Calculated properties

Ba₂PbWO₆ (space group No. 87) was studied in HSE, where its volume equals 16.1 Å³ per atom.
Within HSE06+D3, Lu2Po2Te (space group R-3m) is found to have a volume of 32.3 Å³ per atom.
MnBr₂ (space group No. 160) was studied in r2SCAN+U, where its volume equals 28.4 Å³ per atom.
Within r2SCAN+rVV10, HgCrO₄ (space group No. 14) is found to have a volume of 13.8 Å³ per atom.